First-principles data

Within MEAM (force field), 6H-SiC in P63mc (started as P63mc (form 1)) is found to have a structural energy difference relative to the P3m1 form of 0.52 meV per atom.